Calculated properties

Formula; Functional; Remark; Result
rhombohedral Sr3V2O8(0001)/SiO2(101) (I-42d) interface; r2SCAN+rVV10 with HSE06 band edges; -; "hole barrier from Sr3V2O8 into SiO2 1.88 eV; electron barrier from SiO2 into Sr3V2O8 -0.712 eV"
P63mc ZnO(0001)A on R3m MoS2(0001); r2SCAN+rVV10 with HSE06 band edges; -; "hole barrier from ZnO into MoS2 -0.122 eV; electron barrier from MoS2 into ZnO 0.989 eV"
Al0.0625Ga0.9375As0.4375Sb0.5625/InxAl1−xAs (x = 0.75) on a (001) InP substrate; HSE06+SOC; -; "electron barrier from Al0.0625Ga0.9375As0.4375Sb0.5625 into In0.75Al0.25As -0.375 eV; hole barrier from Al0.0625Ga0.9375As0.4375Sb0.5625 into In0.75Al0.25As 0.476 eV; calculated E_g(Al0.0625Ga0.9375As0.4375Sb0.5625) 0.777 eV; calculated E_g(In0.75Al0.25As) 0.878 eV"
cubic Co(100)/tetragonal ZrO2(001); r2SCAN+rVV10 with HSE06 band edges; this method failed a lab check: a barrier's change between two metals on one substrate; "Φ_Bn 1.33 eV; Φ_Bp 4.36 eV"
InAs(110)/Ir interface; r2SCAN with HSE06 band edges; "this method failed a lab check: a barrier's change between two contacts on one III–V crystal; this method failed a lab check: a barrier's change between two nitrides or other such compounds on Si or Ge"; "Φ_Bn -0.568 eV; Φ_Bp 0.818 eV"
orthorhombic ThS2(001) grown on tetragonal Ag2ZnSnS4(110); r2SCAN+rVV10; -; "interfacial work of separation 0.828 J/m2; minimum interfacial distance 2.36 Å; interfacial dipole -0.921 eV"
ZnS(001)/WSi2 interface; r2SCAN with HSE06 band edges; "this method failed a lab check: a barrier's change between two contacts on one III–V crystal; this method failed a lab check: a barrier's change between two nitrides or other such compounds on Si or Ge"; "Φ_Bn 1.39 eV; Φ_Bp 1.97 eV"
tetragonal In(110) grown on cubic MgO(100), lattice match 2; r2SCAN+rVV10; -; "minimum interfacial distance 2.89 Å; interfacial dipole 0.719 eV"